PW91 gives a (110) surface slab of Si2N2O (thickness ≈ 9 Å, P substituted for the outermost N) an ionization energy of 5.70 eV.
DFT-PBE predicts that the (001) facet of K3Cl2Br (space group Immm, #71) (d_slab = 6.9 Å) has a surface energy of 0.28 J/m².
DFT (r2SCAN) predicts that the neutral point defect H(i) in hexagonal close-packed Al (periodic cell with 48 atoms) (remark: doubtful) has an average DOS within approximately ±0.4 eV of the Fermi level of 0.404 states/eV per atom.
DFT-PBEsol predicts that the point defect Hg(Tl) in Tl2SiF6 (space group Fm-3m, #225) (sublattice concentration 1/8) has a total magnetic moment per cell of 0.999 μB and a maximum atom-resolved spin moment of 0.519 μB.